First-principles data

crystal; space group; case; method; work function [eV]
Hf₂Ta₃; -; (001) surface slab, ~9 Å thick ({433} of the parent cubic lattice); DFT-HSE06; 3.40
rhombohedral NSc₃Zn (101̄0) surface; R3̄c; film thickness 5.3 Å; r2SCAN+D3(BJ); 3.17
Pd₂Zn₂Zr; -; (100) surface slab, ~11 Å thick, indexed on the ordered crystal's axes, outermost Pd replaced by Ni; DFT-r2SCAN; 4.45
tetragonal Ag₂BaY (110) surface; P4/mmm; film thickness 10.6 Å; MS-PBEl; 2.51